{"formula": "Ge(100) (bare, buckled dimers, p(2×2)) vs. SiO2 (amorphous, 4.1 OH nm⁻²)", "case": "initial uptake of (tert-butyl)phosphine with no inhibitor, precursor supplied at 10 Pa", "xc": "transition-state theory on HSE06-D3(BJ)//r2SCAN+rVV10 (no better than guessing on published processes)", "remark": "r2SCAN+rVV10 missed its lab check on sticking probabilities; first steps on ideal surfaces, not a film's selectivity; one patch of a glass that a learned potential made; the limits are for a further step that takes 1 s or no time; the slab has a lower form; this approach missed its lab check on selectivity; uptake on SiO2 may be too low; uptake on bare Ge may be too low", "decadic logarithm of the rate of uptake on adsorbate-free Ge normalised to that on SiO2 (lower bound, 400 °C)": 14.1, "decadic logarithm of the rate of uptake on adsorbate-free Ge normalised to that on SiO2 (lower bound, 500 °C)": 10.7, "decadic logarithm of the rate of uptake on adsorbate-free Ge normalised to that on SiO2 (lower bound, 600 °C)": 8.1, "upper limit on the base-10 logarithm of the ratio of precursor uptake rates on bare germanium versus SiO2 at 400 °C": 20.3, "upper limit on the base-10 logarithm of the ratio of precursor uptake rates on bare germanium versus SiO2 at 500 °C": 18.1, "upper limit on the base-10 logarithm of the ratio of precursor uptake rates on bare germanium versus SiO2 at 600 °C": 16.2}